Q: What does HSE06 give for SnSr3F2 in Cmcm, #63 (at 1 GPa)?
A: The calculated direct gap Eg,dir is 1.514 eV and the median of the energy distribution of optical transitions is 2.690 eV.

Task: estimate the r2SCAN result for SrAg4CS in P-6m2, #187 (on the lattice of Na4SrCS).
Answer: density of electronic states g(E) within roughly 0.2 eV on either side of the Fermi level 0.270 states/eV per atom

Task: estimate the r2SCAN result for NiCo5ZrGe6 in Cmm2, #35 (-2% biaxial strain in the (010) plane).
Answer: density of electronic states g(E) within roughly 0.4 eV on either side of the Fermi level 0.568 states/eV per atom, electron spin polarization in an energy window around EF 2.56 %, largest atomic spin magnetic moment 0.435 μB and mean in-plane stress σ∥ (positive = tensile) -5.904 GPa

Q: What does r2SCANh give for GaZnAsS in R3m, #160 (+0.8% biaxial strain in the (0001) plane)?
A: The calculated Eg is 1.91 eV.

Q: What does PET-MAD-S 1.6 (machine-learned potential) give for Cu2CdSnTe4 in Pmm2?
A: The lowest optical phonon frequency at Γ (imaginary shown as negative) is 38.33 cm^-1.

Q: What does r2SCAN give for Hf3Ba4O10 in I4/mmm, #139 (-3% uniaxial strain along [001], other dimensions held)?
A: The me* is 0.50 m_0.

Q: What does TASK give for CuCsSe in P6_3/mmc, #194?
A: The me* is 0.17 m_0.

Task: estimate the r2SCAN result for NiIr2 in P-3m1, #164 (+1.5% biaxial strain in the (11-20) plane, other dimensions held).
Answer: density of electronic states g(E) within roughly 0.2 eV on either side of the Fermi level 1.237 states/eV per atom, ⟨vF⟩ 4.093 10⁵ m/s, E_strained − E_unstrained 13.75 meV atom⁻¹ and mean in-plane stress σ∥ (positive = tensile) 10.60 GPa